DFT results

Calculations on C15 HfZn2 with optB88-vdW yield a D(E) averaged from about 0.4 eV below to about 0.4 eV above EF of 0.920 states/eV per atom.
With optB86b-vdW, we obtain for the neutral point defect V_Pt (11-fold site) in Ti3Pt2Pd3Si8 (space group Pm, #6) (32-atom simulation cell, with respect to the elemental phases) (remark: doubtful: it includes the strain energy of another functional's geometry) a formation energy of 2.12 eV.
Calculations on Si substituting for Ga (next to 3 P and 1 Sb) in Ga2PSb (space group P3m1) (1 in 18) with DFT-PBEsol yield a D(E) averaged from about 0.4 eV below to about 0.4 eV above EF of 0.171 states/eV per atom.
With DFT-r2SCAN, we obtain for Cd3SSe2 (space group R3, #146) a cell length a of 7.418 Å and a c-axis length of 20.95 Å.
With DFT-PBEsol, we obtain for the neutral point defect Cu_i in InGaAl2N4 (space group Pm, #6) (32-atom simulation cell, with respect to the elemental phases) a formation energy of 4.58 eV.
Calculations on TaSiC2(11-20) (space group P3m1, #156) (film thickness 6.4 Å) with PET-OMat-S (machine-learned potential) yield a surface energy of 1.81 J/m².
Calculations on CaFeCoP2 (space group I-4m2, #119) with DFT (LDA) yield a cell volume per atom of 13.3 Å³ per atom.
Calculations on Nb4Zn3Al6Si3 (space group Pmm2, #25) with DFT-PBEsol yield a formation energy per atom of -0.36 eV/atom.
Calculations on the point defect Hf_Nb (site 5 of 6) in TiNb3C2N2 (space group P3m1, #156) (16.7% Hf substitution) with MS2 yield a D(E) averaged from about 0.4 eV below to about 0.4 eV above EF of 0.533 states/eV per atom.
With MACE-MPA-0 (machine-learned potential), we obtain for a neutral O vacancy in spinel Zn2SnO4 (space group Fd-3m) (28-atom cell, from the pure elements) a formation energy of 2.77 eV.
Calculations on ZnTe(110) (film thickness 10.9 Å) with WC yield an electron affinity (EA) of 3.62 eV. Experiment gives ZnTe (cubic, F-43m) an electron affinity of 3.53 eV (298 K).
With r2SCAN+D3(BJ), we obtain for AlNbO4(010) (space group Pbcn, #60) (film thickness 5.6 Å) an electron affinity (EA) of 3.42 eV.